Calculated properties

formula; space group; method; computed direct gap Eg,dir [eV]
monoclinic GaVO₄; P2/c, no. 13; DD-r2SCANH+SOC; 3.104